First-principles data

[r2SCAN meta-GGA] extra H atom at the dangling bond of a Si atom bound to three C atoms near the interface in model 3 of SiO₂ on the (0001) and (000-1) faces of 4H-SiC, 0.7 Å from the SiO₂/4H-SiC(0001) Si-face interface (interface 1), on the 4H-SiC side (remark: one site in one model; a lower structure may be missing; the same calculation in HSE06 missed its lab check): energy required to remove the H atom to a free neutral atom at fixed defect charge 0 = 3.90 eV, binding energy of H relative to the gas-phase atom (Fermi energy at the valence-band maximum of 4H-SiC, positive if favourable) = 2.83 eV, energy cost of removing the bound H as a free atom with EF at mid-gap of 4H-SiC = 3.90 eV, Eb vs. free H atom (EF = Ec of 4H-SiC, > 0 if bound) = 3.74 eV
[r²SCAN+rVV10] Cu2O(100) with 5.6 bridging OH per nm² (a model of copper's native oxide), reaction Mo(C6H6)2 → C12H11Mo* + H* (by C-H scission), 1.43 nm² cell (remark: this method missed its lab check on barriers; a lower path may exist): energy barrier with respect to the adsorbed state = 1.64 eV
[rev-vdW-DF2//r²SCAN+rVV10] bare Ru(0001), reaction BH3 → BH2* + H* (dissociative adsorption), 1.01 nm² cell (remark: r2SCAN+rVV10 missed its lab check on barriers): activation energy with respect to the adsorbed reactant = 0.31 eV, ΔETS with reactants at infinite separation as reference = -2.64 eV, backward reaction barrier = 0.21 eV
[harmonic transition-state theory on rev-vdW-DF2] CCCC* → 2 C2* on Al/Co-terminated CoAl(110) (remark: this method missed its lab check on barriers; the program warned about an electronic state): log10 of the reverse reaction rate per site in s⁻¹ at unit coverages and 300 °C = 2.2